We ran transition-state theory on rev-vdW-DF2//r2SCAN+rVV10 (no better than guessing on published processes) on the initial uptake of bis(ethylcyclopentadienyl)ruthenium after the inhibitor bis(dimethylamino)dimethylsilane (100 Pa; a layer with a one-molecule gap in each cell wherever it stays, which leaves SiOCH with none) on Cu$_{2}$O(100) model of Cu native oxide (5.6 bridging OH nm⁻²) compared with the methylated amorphous SiO$_{2}$ model of SiOCH (2.8 Si-CH$_{3}$ nm⁻², 1.4 OH nm⁻²) (P$_{prec}$ = 10 Pa) (remark: this method missed its lab check on sticking probabilities; first steps on ideal surfaces, not a film's selectivity; one patch of a glass that a learned potential made; the limits are for a further step that takes 1 s or no time; the slab may have a lower form; this approach missed its lab check on selectivity; uptake on SiOCH may be too high; uptake on oxidised Cu is rough) and found that its log₁₀ of uptake rate on oxidized Cu over SiOCH (lower limit, 150 °C) is 6.9 and its upper limit of lg(R_Cu,ox/R_SiOCH) at T = 150 °C is 9.8.